First-principles data

crystal  case  method  remark  result
bare W(110)  H2O adsorbed on a full inhibitor layer of HCOOH (bound by HCOOH → CHO2* + ½ H2; 7.4 per nm²), 1.48 nm² cell  transition-state theory on r²SCAN+rVV10  this method missed its lab check on layers' densities and losses  Arrhenius E_des for intact molecular desorption at 250 °C 0.52 eV; log₁₀ of the Arrhenius prefactor for desorption of the intact molecule, in s⁻¹, at 250 °C 15.6; log10(k_des/s⁻¹) for molecular desorption at 150 °C 9.4; log10(k_des/s⁻¹) for molecular desorption at 250 °C 10.6; log10(k_des/s⁻¹) for molecular desorption at 350 °C 11.4; log10(k_des/s⁻¹) for molecular desorption at 450 °C 11.9
bare Ge(100) in the p(2×2) buckled-dimer reconstruction  Si2H6 adsorbed, supercell area of 1.28 nm²  transition-state theory on r²SCAN+rVV10  -  Arrhenius E_des for intact molecular desorption at 250 °C 0.47 eV; log₁₀ of the Arrhenius prefactor for desorption of the intact molecule, in s⁻¹, at 250 °C 15.5; log10(k_des/s⁻¹) for molecular desorption at 150 °C 10.0; log10(k_des/s⁻¹) for molecular desorption at 250 °C 11.1; log10(k_des/s⁻¹) for molecular desorption at 350 °C 11.8; log10(k_des/s⁻¹) for molecular desorption at 450 °C 12.2
clean Ru(0001)  trihydrido(trimethylamine)aluminium adsorbed on a full inhibitor layer of (dimethylamino)trimethylsilane (bound by SiMe3(NMe2) → SiC5H14N* + ½ H2; 1.9 per nm²), less one molecule per cell,, supercell area of 1.57 nm²  transition-state theory on r²SCAN+rVV10  not checked against measurements; with estimated vibrations  Arrhenius E_des for intact molecular desorption at 250 °C 3.94 eV; log₁₀ of the Arrhenius prefactor for desorption of the intact molecule, in s⁻¹, at 250 °C 16.9; log10(k_des/s⁻¹) for molecular desorption at 150 °C -30.0; log10(k_des/s⁻¹) for molecular desorption at 250 °C -21.0; log10(k_des/s⁻¹) for molecular desorption at 350 °C -14.9
bare cubic-phase TaN(100) with a distortion  MoO2Cl2 adsorbed on a full inhibitor layer of acetic acid (bound by AcOH → C2H3O2* + ½ H2; 5.2 per nm²), supercell area of 1.54 nm²  transition-state theory on r²SCAN+rVV10  not checked against measurements; the adsorbed precursor is ionized, so this holds only at about one per cell; the ideal slab's distortion is peculiar to this cell; with estimated vibrations  Arrhenius E_des for intact molecular desorption at 400 °C 0.95 eV; log₁₀ of the Arrhenius prefactor for desorption of the intact molecule, in s⁻¹, at 400 °C 16.4; log10(k_des/s⁻¹) for molecular desorption at 250 °C 7.3; log10(k_des/s⁻¹) for molecular desorption at 400 °C 9.3; log10(k_des/s⁻¹) for molecular desorption at 550 °C 10.6
native oxide of molybdenum, modeled as amorphous MoO3 with 4.1 OH per nm²  MoCl5 adsorbed on a full inhibitor layer of bis(dimethylamino)dimethylsilane (bound by SiMe2(NMe2)2 + H* → SiC4H12N* + C2H7N; 2.0 per nm²), less one molecule per cell,, supercell area of 1.46 nm²  transition-state theory on r²SCAN+rVV10  not checked against measurements; it binds more strongly between the inhibitors; one patch of a glass that a learned potential made; rates may be too high at low temperature; with estimated vibrations  Arrhenius E_des for intact molecular desorption at 400 °C 1.38 eV; log₁₀ of the Arrhenius prefactor for desorption of the intact molecule, in s⁻¹, at 400 °C 17.3; log10(k_des/s⁻¹) for molecular desorption at 250 °C 4.0; log10(k_des/s⁻¹) for molecular desorption at 400 °C 7.0; log10(k_des/s⁻¹) for molecular desorption at 550 °C 8.8
aminated monoclinic HfO2(001), with 3.8 bridging NH2 and 3.8 bridging OH per nm²  MoF6 adsorbed, 1.06 nm² cell  transition-state theory on optB88-vdW//r²SCAN+rVV10  not checked against measurements; includes a surface proton's move; the slab has a lower form  Arrhenius E_des for intact molecular desorption at 250 °C 1.04 eV; log10(k_des/s⁻¹) for molecular desorption at 150 °C 5.4; log10(k_des/s⁻¹) for molecular desorption at 250 °C 7.8; log10(k_des/s⁻¹) for molecular desorption at 350 °C 9.4; log10(k_des/s⁻¹) for molecular desorption at 450 °C 10.5
a-Si3N4 surface bearing 4.3 NH2 groups and 4.3 NH groups per nm²  Mo(CO)6 adsorbed on a full inhibitor layer of octylphosphonic acid (bound by OctPO3H2 + NH2* → PC8H18O3* + NH3; 4.3 per nm²), less one molecule per cell,, supercell area of 1.16 nm²  transition-state theory on ωB97M-V//r²SCAN+rVV10  not checked against measurements; one patch of a glass that a learned potential made; the reference layer relaxed to a lower form; the slab has a lower form; with estimated vibrations  Arrhenius E_des for intact molecular desorption at 250 °C 0.42 eV; log10(k_des/s⁻¹) for molecular desorption at 150 °C 11.3; log10(k_des/s⁻¹) for molecular desorption at 250 °C 12.3; log10(k_des/s⁻¹) for molecular desorption at 350 °C 13.0
hydroxylated α-cristobalite SiO2(101) (4.9 single silanols/nm²)  bis(ethylbenzene)molybdenum adsorbed, supercell area of 1.63 nm²  transition-state theory on optB88-vdW//r²SCAN+rVV10  not checked against measurements  Arrhenius E_des for intact molecular desorption at 250 °C 1.07 eV; log10(k_des/s⁻¹) for molecular desorption at 150 °C 5.1; log10(k_des/s⁻¹) for molecular desorption at 250 °C 7.6; log10(k_des/s⁻¹) for molecular desorption at 350 °C 9.2; log10(k_des/s⁻¹) for molecular desorption at 450 °C 10.4
pristine tetragonal W2N(001) adopting the β-Mo2N structure  MoO2Cl2 adsorbed on a full inhibitor layer of (dimethylamino)trimethylsilane (bound by SiMe3(NMe2) → SiC5H14N* + ½ H2; 2.0 per nm²), less one molecule per cell,, supercell area of 1.46 nm²  transition-state theory on r²SCAN+rVV10  not checked against measurements; a better pose may have been missed; its electronic state is in doubt; the slab has a lower form; with estimated vibrations  Arrhenius E_des for intact molecular desorption at 400 °C 6.00 eV; log₁₀ of the Arrhenius prefactor for desorption of the intact molecule, in s⁻¹, at 400 °C 19.4; log10(k_des/s⁻¹) for molecular desorption at 250 °C -38.4; log10(k_des/s⁻¹) for molecular desorption at 400 °C -25.5; log10(k_des/s⁻¹) for molecular desorption at 550 °C -17.3
bare CoSi2(111) slab with a Si-Co-Si top trilayer  HfCl4 adsorbed on a full inhibitor layer of aniline (bound by aniline → C6H6N* + H*; 3.6 per nm²), less one molecule per cell,, supercell area of 1.10 nm²  transition-state theory on optB88-vdW//r²SCAN+rVV10  not checked against measurements; with estimated vibrations  Arrhenius E_des for intact molecular desorption at 250 °C 1.08 eV; log10(k_des/s⁻¹) for molecular desorption at 150 °C 4.1; log10(k_des/s⁻¹) for molecular desorption at 250 °C 6.6; log10(k_des/s⁻¹) for molecular desorption at 350 °C 8.2
Si(100)-(2×1), with one H on each dimer atom  bis(cyclopentadienyl)nickel adsorbed, 1.18 nm² cell  transition-state theory on optB88-vdW//r²SCAN+rVV10  not checked against measurements  Arrhenius E_des for intact molecular desorption at 250 °C 0.54 eV; log10(k_des/s⁻¹) for molecular desorption at 150 °C 9.6; log10(k_des/s⁻¹) for molecular desorption at 250 °C 10.9; log10(k_des/s⁻¹) for molecular desorption at 350 °C 11.7; log10(k_des/s⁻¹) for molecular desorption at 450 °C 12.2
bare Co(0001)  dichlorobis(cyclopentadienyl)hafnium adsorbed, 0.84 nm² cell  transition-state theory on optB88-vdW//r²SCAN+rVV10  not checked against measurements; crowded by its periodic images; the adsorbed molecule has a nearly broken bond  Arrhenius E_des for intact molecular desorption at 250 °C 1.61 eV; log10(k_des/s⁻¹) for molecular desorption at 150 °C -1.1; log10(k_des/s⁻¹) for molecular desorption at 250 °C 2.6; log10(k_des/s⁻¹) for molecular desorption at 350 °C 5.1; log10(k_des/s⁻¹) for molecular desorption at 450 °C 6.8